HSE06 hybrid DFT predicts that a neutral O vacancy (2-fold site) in α-FeSO4 (space group Cmcm) (36-atom cell, from the pure elements) (remark: doubtful: it includes the strain energy of another functional's geometry) has a ΔEf of 2.74 eV.

HSE12 gives Hf₃Si₂ (hafnium silicide) (space group P4/mbm, tetragonal) an electronic DOS in a window of about ±0.4 eV centered on the Fermi energy of 0.449 states/eV per atom.